[HISS] β-N₄Si₃ (No. 176), S-for-N substitution (SN), 3-fold Si-coordinated N site, mean distance 1.73 Å, total magnetic moment 0 μB for q = +1 and 1 μB for q = 0 (remark: one charge is never the lowest (negative U); one vibration describes it poorly; from an extrapolated curve; such barriers missed their lab check, and real ones can be far lower): ΔE_b for electron capture, q = +1 (classical, from potential energy curves along the configuration coordinate) = 0.02 eV, Marcus activation energy for electron capture by the defect in charge state +1 = 0.04 eV, nonradiative hole capture barrier in the Marcus approximation, charge state 0 before capture = 0.53 eV
[DFT (r2SCAN)] wurtzite GaN (No. 186), vacancy–H defect pair (Va(Ga)–Hᵢ), spin magnetic moments of 1 and 0 μB in charge states -1 and -2, respectively (remark: such barriers missed their lab check, and real ones can be far lower): ΔE_b for electron capture, q = -1 (classical, from potential energy curves along the configuration coordinate) = 0.14 eV, Marcus activation energy for electron capture by the defect in charge state -1 = 0.28 eV, nonradiative hole capture barrier in the Marcus approximation, charge state -2 before capture = 0.43 eV